Ag2K2SeTe in P4mm, +1.6% uniaxial deformation along [001] / PBEsol / unit-cell edge length a: 4.565 Å / c-axis length: 7.894 Å / volumetric mass density: 5.053 g/cm3 / mean nearest-neighbour distance: 3.000 Å / shortest Ag nearest-neighbour distance: 2.800 Å / maximum distance from Ag to its first-shell neighbors: 2.853 Å
NbTaW2 in P2/m, (001) in-plane biaxial strain of -2.4% / MS2 / D(E) averaged from about 0.2 eV below to about 0.2 eV above EF: 0.651 states/eV per atom / average band velocity magnitude at EF: 6.117 10⁵ m/s
InN6Sc2Y3 in P2/m / PBE / CBM effective mass: 0.26 m_e
Bi2SeTe2, sheet / BLYP / VBM depth below vacuum: 5.13 eV
CSnTi2 MAX phase, strained +1.5% in shear between [11-20] and [1-100] / r²SCAN / calculated band-gap energy: 0.00 eV
GaAl2Sb3 in P3m1, +1.2% uniaxial strain along [0001] / PBE / lowest zone-centre optic mode frequency (negative when imaginary): 44.10 cm-1
Ta3VO10 in Pm, -0.75% biaxial strain in the (100) plane / PET-MAD-S 1.6 (machine-learned potential) / lowest zone-centre optic mode frequency (negative when imaginary): -122.1 cm-1
TaZrPt2Te8 in P2/m / PET-MAD-S 1.6 (machine-learned potential) (remark: doubtful: it relaxed to a cell whose proportions differ from the given one's by over 8%) / lowest zone-centre optic mode frequency (negative when imaginary): -85.41 cm-1